First-principles data

## ordered Cd0.2Hg0.8S (Cm)
HSE06 results
mean atomic volume: 25.9 Å^3/atom

## RuNi4Al5(100) (C2/m), 5.9 Å thick film
HSE06 results
DOS near EF (about ±0.2 eV): 0.305 states/eV per atom

## Ti8N3O2(110) (C2/m), 15.1 Å thick film
LDA results
E_vac − EF: 3.11 eV

## Pb3Ga3Ge2SbO14 (P321), substitutional Cu on the Pb site, sublattice concentration 1/6
DD-r2SCANH results
remark: doubtful
calculated largest energy gap near the Fermi level: 4.029 eV